| Compound | Space group | System | Theory | Remark | Result |
|---|---|---|---|---|---|
| La2PtPd5 | Pbam | neutral lanthanum vacancy defect (Vac_La), 32-atom cell | rev-vdW-DF2 | - | density of states within about 0.4 eV of the Fermi level 0.650 states/eV per atom |
| Ti2WMoC3 | P1 | Hf substituting for Ti (site 2 of 2), 1 in 8 | HSEsol | - | density of states within about 0.4 eV of the Fermi level 0.288 states/eV per atom |
| Sc2Sn5Ge | Amm2 | - | DFT-PBEsol | - | density of states within about 0.4 eV of the Fermi level 0.508 states/eV per atom |
| SrNi4Cu8 | I4/mmm | substitutional cobalt impurity at the copper site (Co_Cu) (9-fold site), 6.25% Co | DFT (r2SCAN) | - | density of states within about 0.4 eV of the Fermi level 0.616 states/eV per atom; spin polarisation near the Fermi level -15.58 %; largest spin moment on one atom 1.913 μB |
| WAlO4 | Cmmm | substitutional potassium impurity at the tungsten site (K_W), 1 in 4 | rMS-RPBEl | - | density of states within about 0.4 eV of the Fermi level 0.067 states/eV per atom |
| TiMo3Se2Te6 | P3m1 | substitutional chlorine impurity at the tellurium site (Cl_Te) (site 1 of 6), 1 in 18 | r2SCAN+rVV10 | - | density of states within about 0.4 eV of the Fermi level 0.435 states/eV per atom |
| Ta2PtNiCu2Al2 | P-4m2 | - | HSEsol | - | density of states within about 0.4 eV of the Fermi level 0.290 states/eV per atom |
| D019 MoCo3 | - | - | MS-B86bl | - | density of states within about 0.4 eV of the Fermi level 0.699 states/eV per atom; spin polarisation near the Fermi level 11.16 %; largest spin moment on one atom 0.684 μB |
| CoNiAl | I4_1md | - | SCAN | - | density of states within about 0.4 eV of the Fermi level 0.518 states/eV per atom; spin polarisation near the Fermi level -13.51 %; largest spin moment on one atom 1.694 μB |
| Cu17In2 | R-3m | substitutional nickel impurity at the copper site (Ni_Cu) (14-fold site), 1 in 34 | hybrid DFT (HSE06) | doubtful: this method may have relaxed the cell to another structure than the given one | density of states within about 0.4 eV of the Fermi level 0.237 states/eV per atom |
| VCr4Al | F-43m | neutral V-on-Cr antisite, 24-atom cell | hybrid DFT (HSE06) | - | density of states within about 0.4 eV of the Fermi level 0.362 states/eV per atom |
| La3Rh2PtSn3 | P31m | neutral Sn vacancy, 27-atom cell | hybrid DFT (HSE06) | - | density of states within about 0.4 eV of the Fermi level 0.431 states/eV per atom |
| Ta2WMoS8 | P3m1 | substitutional vanadium impurity at the tantalum site (site 1 of 2), 1 in 6 | r2SCAN+rVV10 | doubtful: the run may have ended in a false, metastable or unconverged electronic or spin state | density of states within about 0.4 eV of the Fermi level 0.211 states/eV per atom; spin polarisation near the Fermi level -1.47 %; net spin moment of the cell 1.727 μB |
| HfLi4Hg | C2/m | - | HISS | - | density of states within about 0.4 eV of the Fermi level 0.473 states/eV per atom |
| Zr8C5N3 | R-3m | - | SOGGA | - | density of states within about 0.4 eV of the Fermi level 0.238 states/eV per atom |
| Hf5ZrV2N8 | P4mm | substitutional bismuth impurity at the hafnium site (Bi_Hf) (site 3 of 5), 10% Bi | MGGAC | - | density of states within about 0.4 eV of the Fermi level 0.324 states/eV per atom; spin polarisation near the Fermi level 28.13 %; net spin moment of the cell 7.548 μB; largest spin moment on one atom 1.853 μB |
| Mg2YPd5 | I4/mmm | substitutional zinc impurity at the magnesium site (Zn_Mg), 1 in 8 | HSE03 | - | density of states within about 0.4 eV of the Fermi level 0.279 states/eV per atom |
| Mg5AuZn2 | Fmmm | neutral magnesium-on-zinc antisite defect (Mg_Zn), 32-atom cell | DFT-PBEsol | - | density of states within about 0.4 eV of the Fermi level 0.325 states/eV per atom |
| Sc2TiSnN | P4/mmm | P substituting for N, 1 in 6 | DFT (r2SCAN) | - | density of states within about 0.4 eV of the Fermi level 0.815 states/eV per atom |
| ordered Ta0.2Nb0.8 | I4/m | - | DFT-PBEsol | - | density of states within about 0.4 eV of the Fermi level 1.382 states/eV per atom |
| YScIr6B | F-43m | - | DFT-PBEsol | - | density of states within about 0.4 eV of the Fermi level 0.493 states/eV per atom; shear modulus (Hill average) 135.6 GPa; Young's modulus (Hill average) 346.3 GPa; highest zone-centre vibration of the computed cell 652.8 cm⁻¹; energy of mixing from Sc2Ir6B and Y2Ir6B in the Fm-3m structure 11.34 meV/atom; Poisson's ratio (Hill average) 0.277 |
| Mo2RhPt | P4/mmm | neutral Pt-on-Rh antisite, 32-atom cell | HISS | - | density of states within about 0.4 eV of the Fermi level 0.458 states/eV per atom |
| Mg14YSn | Amm2 | neutral carbon at an interstitial site (C_i), 32-atom cell | DFT (r2SCAN) | - | density of states within about 0.4 eV of the Fermi level 0.391 states/eV per atom |
| Pd5CuGa6 | Cmmm | - | SOGGA | - | density of states within about 0.4 eV of the Fermi level 0.309 states/eV per atom |